Simulation summary

Q: What does DFT-HSE06 give for a Si atom (bonded to 3 Si at 2.36 to 2.41 Å; 2.1 Å from the defect's centre; 3.2 Å into the Si from the interface) at a Si vacancy (charge -2; 4.8 Å into the Si from the interface) in a stack of SiO₂ layer on the (110) surface of silicon (remark: one small model of the interface)?
A: The ground-state intrinsic atomic orbital charge q_IAO of Si is -0.17 e.